| Crystal | Space group | Functional | Remark | ΔE<sub>f</sub> [eV/atom] |
|---|---|---|---|---|
| NiZr<sub>2</sub>GeSi | C2/m, #12 | r²SCAN+rVV10 | - | -0.94 |
| Ta2Ti4SnPb | C2 | HSE06 | doubtful: it includes the strain energy of another functional's geometry | -0.12 |